Computed values

At the DFT (PBEsol) level, Pd2NiPtGe4 [Pm] (1 + 1 superlattice) shows a DOS near E$_{F}$ (about ±0.4 eV) of 0.297 states/eV per atom.
According to DFT (PBEsol), InTaSeS [#25] (3 + 3 superlattice) has a DOS near E$_{F}$ (about ±0.4 eV) of 0.370 states/eV per atom.
According to DFT (r2SCAN), ordered SnS$_{0.5}$Se$_{0.5}$Te [#156] (remark: doubtful: it includes the strain energy of another functional's geometry) has a heat of formation of -0.21 eV per atom.
According to DFT (PBEsol), bismuth scandate [#161] (remark: doubtful) has an orientationally averaged effective hole mass (harmonic average) of 2.005 m_e.
At the LDA (VWN) level, an isolated sheet of VSSe (two layers, parallel, Se over S) shows a DOS near E$_{F}$ (about ±0.2 eV) of 0.845 states/eV per atom and a largest atomic spin magnetic moment of 0.000 Bohr magnetons.
At the PBE+D3(BJ) level, VAlSe$_{2}$S$_{2}$ [#10] (2 + 2 superlattice) shows a magnetic moment per atom of 0.05 μ_B/atom.
According to PET-OMAD-S (machine-learned potential), In2AlGaSb2As2 [Pm] (1 + 1 superlattice) has a heat of formation of -0.17 eV per atom.
At the DFT (PBEsol) level, InGaAsBi [#25] shows a volume of 29.8 Å3/atom.
According to PET-OMat-S (machine-learned potential), RuNiSi$_{4}$ [#123] (1 + 1 superlattice) has a volume of 14.3 Å3/atom.
According to DFT (PBE), RhCoFe$_{2}$N [#123] (2 + 2 superlattice) has a magnetic moment per atom of 1.42 μ_B/atom.
According to PBE+D4+SOC, an isolated sheet of InSbSe$_{2}$Te (remark: doubtful) has an ionization energy of 5.56 eV.
According to rev-vdW-DF2, an isolated sheet of titanium diselenide (remark: doubtful) has a WF of 5.48 eV.